Calculations on tetragonal Cu2HfSi2 (I4/mmm) with r2SCAN yield a density of states at the Fermi energy including spin-orbit interaction of 0.20 per eV per atom and a cohesive energy per atom with spin-orbit coupling (SOC) of 5.01 eV/atom.
Calculations on Ta2V3Si (P63/mmc) with r2SCAN yield a density of states at the Fermi energy including spin-orbit interaction of 0.93 per eV per atom and a cohesive energy per atom with spin-orbit coupling (SOC) of 5.97 eV/atom.
With r2SCAN+rVV10, we obtain for monoclinic AgPd2Te4 (P2/m) a density of states at the Fermi energy including spin-orbit interaction of 0.42 per eV per atom.
Calculations on TlHg3Se2 (C2/m) with r2SCAN+rVV10 yield a density of states at the Fermi energy including spin-orbit interaction of 0.004 per eV per atom.
With r2SCAN, we obtain for monoclinic AuCo5La12 (C2/m) a density of states at the Fermi energy including spin-orbit interaction of 0.67 per eV per atom.
Calculations on V3Ir4Zn (P4/mmm) with r2SCAN yield a density of states at the Fermi energy including spin-orbit interaction of 0.64 per eV per atom and a cohesive energy per atom with spin-orbit coupling (SOC) of 5.63 eV/atom.
Calculations on La2Pt3In5 (Cmc21) with r2SCAN yield a density of states at the Fermi energy including spin-orbit interaction of 0.53 per eV per atom.
Calculations on hexagonal Ag3Ga3Sn (P6_3/mmc) with r2SCAN yield a density of states at the Fermi energy including spin-orbit interaction of 0.42 per eV per atom.